Calculated properties

With r²SCAN+SOC, we obtain for orthorhombic Mg2PN3 [Cmc2_1] (remark: doubtful: it includes the strain energy of another functional's geometry) an E_f of -1.12 eV/atom.
With r²SCAN-L, we obtain for Ti3Si [Pm-3n] an E_f of -0.40 eV/atom.
With r²SCAN-L, we obtain for AlZr2Au3 [P4/mmm] an E_f of -0.42 eV/atom.
With LDA, we obtain for Ti4Mo3Pt [Pmmm] (remark: doubtful: it includes the strain energy of another functional's geometry) an E_f of -0.38 eV/atom.
With LDA, we obtain for monoclinic Ge2Bi2Te3Se3 [Cm] an E_f of -0.20 eV/atom.
With r²SCAN-L, we obtain for tetragonal SrAgGa3 [I4mm] (remark: doubtful: it includes the strain energy of another functional's geometry) an E_f of -0.37 eV/atom.
With PBEsol, we obtain for tetragonal CaCu3Ge [P4mm] an E_f of -0.20 eV/atom.
Calculations on Ra2YBiO6 [C2/m] with BEEF-vdW yield an E_f of -2.48 eV/atom.